Simulation summary

| Formula | Symmetry | System | Theory | Remark | Calculated band gap [eV] |
|---|---|---|---|---|---|
| GaIn5P6 | P3m1 | +2% (0001) biaxial strain | WC | - | 0.3 |
| AgCsS3 | C2/c | +2% (001) biaxial strain | GW (G0W0@PBEsol) | - | 2.9 |
| Rb2CuAuI6 | I4/mmm | - | vdW-DF-C09 | doubtful: the gap is so narrow that the bands may be crossed or inverted | 0.1 |
| Ag7Co3 | C2/m | - | PBEsol+DMFT | - | 0.0 |
| IrPbRhSc3 | I4/mmm | I4/mmm ordered phase, 80% dissimilar pairs | GGA-PBEsol | - | 0.0 |
| NbPt2S8Ti | C2/m | - | HSE | - | 0.0 |
| Lu3Ru2Zn4 | C2/m | - | DFT-LDA | - | 0.0 |
| Au2CuMg3Y3 | P-62m | -2.4% (11-20) biaxial strain | BEEF-vdW | - | 0.0 |
| ClFNa | I4/mmm | -0.8% (110) biaxial strain | r²SCAN | - | 2.4 |
| Co2Ni3PtSn6 | Pm | - | r²SCAN | - | 0.0 |
| Cd3MgS3Se | Pmmm | - | HSE | - | 0.8 |
| C3H5N9 | P-1 | at 3 GPa | HSE06+D3 | - | 4.4 |